Computed values

r²SCAN predicts that Cu9Ga4Sr [I4/mcm] has a reflectance (λ = 450 nm) of 61 %, a reflectance (λ = 550 nm) of 60 %, a reflectance (λ = 633 nm) of 57 % and a reflectance (λ = 650 nm) of 59 %.
r²SCAN predicts that NbSi [P212121] has a reflectance (λ = 450 nm) of 49 %, a reflectance (λ = 550 nm) of 51 %, a reflectance (λ = 633 nm) of 54 % and a reflectance (λ = 650 nm) of 54 %.
r²SCAN gives Ga7Sn [I4/mmm] a reflectance (λ = 450 nm) of 92 %, a reflectance (λ = 550 nm) of 91 %, a reflectance (λ = 633 nm) of 91 % and a reflectance (λ = 650 nm) of 91 %.
r²SCAN predicts that Co2TiZn [P4/mmm] has a reflectance (λ = 450 nm) of 52 %, a reflectance (λ = 550 nm) of 56 %, a reflectance (λ = 633 nm) of 59 % and a reflectance (λ = 650 nm) of 59 %.
r²SCAN gives MgNb2Pt9 [P4/mmm] a reflectance (λ = 450 nm) of 62 %, a reflectance (λ = 550 nm) of 58 %, a reflectance (λ = 633 nm) of 58 % and a reflectance (λ = 650 nm) of 59 %.
r²SCAN predicts that CrRhZr2 [P4/mmm] has a reflectance (λ = 450 nm) of 48 %, a reflectance (λ = 550 nm) of 53 %, a reflectance (λ = 633 nm) of 61 % and a reflectance (λ = 650 nm) of 61 %.
r²SCAN gives monoclinic Cu6Sn5 a reflectance (λ = 450 nm) of 73 %, a reflectance (λ = 550 nm) of 79 %, a reflectance (λ = 633 nm) of 78 % and a reflectance (λ = 650 nm) of 78 %.
r²SCAN predicts that CoPdSc2 [Fm-3m] has a reflectance (λ = 450 nm) of 42 %, a reflectance (λ = 550 nm) of 47 %, a reflectance (λ = 633 nm) of 54 % and a reflectance (λ = 650 nm) of 56 %.
r²SCAN predicts that AgIn12Sr4 [Im-3m] has a reflectance (λ = 450 nm) of 72 %, a reflectance (λ = 550 nm) of 74 %, a reflectance (λ = 633 nm) of 77 % and a reflectance (λ = 650 nm) of 77 %.
r²SCAN gives C2Hf4PSn [P-6m2] a reflectance (λ = 450 nm) of 49 %, a reflectance (λ = 550 nm) of 53 %, a reflectance (λ = 633 nm) of 57 % and a reflectance (λ = 650 nm) of 58 %.
r²SCAN predicts that GeIn2Sr3 [Cmcm] has a reflectance (λ = 450 nm) of 45 %, a reflectance (λ = 550 nm) of 47 %, a reflectance (λ = 633 nm) of 46 % and a reflectance (λ = 650 nm) of 46 %.
r²SCAN predicts that HfCo2Ni [P4/mmm] has a reflectance (λ = 450 nm) of 58 %, a reflectance (λ = 550 nm) of 60 %, a reflectance (λ = 633 nm) of 58 % and a reflectance (λ = 650 nm) of 58 %.